Compound	Case	Functional	Remark	Result
Si(100)-(2×1), with one H on each dimer atom	reaction Si-H* + Al(OiPr)3 → Si-Al(OiPr)2* + iPrOH (ligand exchange on a hydrogen-ended surface), 1.18 nm² cell	RPBE//r2SCAN+rVV10	not checked against measurements	effective barrier with desorption included (largest climb from any state to a later one along the reaction path) 1.45 eV
amorphous HfO2 (6.7 F nm⁻²)	ligand transfer F* + Al(CH3)3 → CH3* + AlF(CH3)2, which hands CH3 to a top Hf atom (originally bonded to 5 F and 1 O), 1.19 nm² cell	rev-vdW-DF2//r2SCAN+rVV10	r2SCAN+rVV10 missed its lab check on barriers; a higher saddle may lie on the way; a lower path may exist; a more strongly bound state lies off this path; one patch of a glass that a learned potential made; the surface is metastable, as it has a lower form	overall activation energy with desorption included, taken as the largest climb from any state to a later one 1.37 eV
outward diffusion of B at the TiN(100) surface	1.4 B atoms/nm², from its most stable site up to 2.15 Å deep to that on the surface	r2SCAN+rVV10 on rescaled rev-vdW-DF2 geometries	not checked against measurements; magnetic, but relaxed without spin; the highest saddle may be that of a move along the surface; the saddle leads to a state with a displaced host atom	overall energy barrier without zero-point correction 0.35 eV
non-crystalline AlOF	ligand transfer F* + AlCl3 → Cl* + AlFCl2, which hands Cl to a top Al atom (originally bonded to 4 F and 2 O), 1.39 nm² cell	RPBE//r2SCAN+rVV10	r2SCAN+rVV10 missed its lab check on barriers; a higher saddle may lie on the way; a more strongly bound state lies off this path; one site of one small amorphous model; the saddle covers only part of the step; the saddle may be that of another motion; the starting site has a lower form	overall activation energy with desorption included, taken as the largest climb from any state to a later one 0.95 eV
HfF4 surface with (100) orientation	ligand transfer F* + BBr3 → Br* + BFBr2, which hands Br to a top Hf atom (originally bonded to 6 F), 1.52 nm² cell	RPBE//r2SCAN+rVV10	r2SCAN+rVV10 missed its lab check on barriers; a lower path may exist; a more strongly bound state lies off this path	overall activation energy with desorption included, taken as the largest climb from any state to a later one 0.81 eV
clean anatase TiO2(001)	etch step (*Cl)2(*O)TiCl2 → the surface without it + TiCl4(g) (TiCl4 leaving; once the site has reacted with 4 HCl), 1.28 nm² cell	r2SCAN+rVV10	not checked against measurements; it's only for a move to another site; other bonds change too; the saddle may be that of another motion; the surface is metastable, as it has a lower form	overall activation energy with desorption included, taken as the largest climb from any state to a later one 2.05 eV
inward diffusion of N at the Si-terminated C49-TiSi2(021) surface	axes a < c < b, the most weakly bound atom of an adsorbed layer of 4.9 N atoms/nm² (4 per cell), with the others left on the surface, from its most stable site up to 2.37 Å deep to that 2.37 to 4.73 Å deep	r2SCAN+rVV10 on rescaled rev-vdW-DF2 geometries	not checked against measurements; the real surface would probably be partly covered by its own adatoms	overall energy barrier without zero-point correction 2.85 eV
hydroxylated Al2O3(0001) of the α phase, with 15.3 bridging OH groups per nm²	reaction O-H* + WCl6 → O-WCl5* + HCl (first ligand exchange), 1.37 nm² cell	rev-vdW-DF2//r2SCAN+rVV10	r2SCAN+rVV10 missed its lab check on barriers; a higher saddle may lie on the way; other bonds change too; the saddle covers only a later part of the step	effective barrier with desorption included (largest climb from any state to a later one along the reaction path) 0.50 eV
near-surface diffusion of P away from the bulk in Al/Sc-terminated Al3Sc(111)	1.1 P atoms/nm², from its most stable site up to 2.15 Å deep to that on the surface	rev-vdW-DF2	not checked against measurements; a host atom moved far off its site; metastable, as a structure with a displaced host atom lies over 1 eV lower; the saddle leads to a state with a displaced host atom	overall energy barrier without zero-point correction 0.08 eV; zero-point energy correction to the barrier -0.02 eV
α-quartz SiO2(10-10) with 7.6 vicinal silanols per nm²	etch step (*O)3SiF + HF(g) + NH3(g) → (*O)2SiF2 + *OH + NH3(g) (HF breaking the Si-O back bond, with NH3 as the proton's relay), 1.31 nm² cell	HSE06-D3(BJ)//r2SCAN+rVV10	r2SCAN+rVV10 missed its lab check on barriers; a better way to the gas may need less; a higher saddle may lie on the way; a proton is already shared or passed in the adsorbed state; the reference surface relaxed to a lower form	effective barrier (largest energy rise from an earlier to a later state along the pathway, including desorption) 2.21 eV
amorphous Ta2O5 with 4.7 OH per nm²	etch step *Ta + *OH + HCl(g) + H2O(g) → *Ta-Cl + H2O(g) + H2O(g) (HCl turning OH into H2O, with H2O as the proton's relay), at a site with one Ta that starts bonded to O at 1.90, O at 1.90, O at 1.90, O at 2.04, O at 2.09 and O at 2.10 Å, 1.27 nm² cell	RPBE//r2SCAN+rVV10	not checked against measurements; a better way to the gas may need less; a higher saddle may lie on the way; one patch of a glass that a learned potential made; the saddle covers only a later part of the step; the surface is metastable, as it has a lower form	effective barrier (largest energy rise from an earlier to a later state along the pathway, including desorption) 1.21 eV
InF3 surface with (01-12) orientation	ligand transfer F* + GaCl3 → Cl* + GaFCl2, which hands Cl to a top In atom (originally bonded to 6 F), 1.17 nm² cell	r2SCAN+rVV10	this method missed its lab check on barriers; a higher saddle may lie on the way; a more strongly bound state lies off this path	overall activation energy with desorption included, taken as the largest climb from any state to a later one 1.85 eV